First-principles data

[VASP (PBEsol with hybrid band edges)] aluminum-doped Ge–50% Si alloy grown at 750 °C with a dopant concentration of 10^17.9 cm⁻³: log10 hole carrier concentration (cm-3) = 17.84, acceptor ionisation energy = 0.0198 eV, dopant chemical potential relative to saturation = -0.527 eV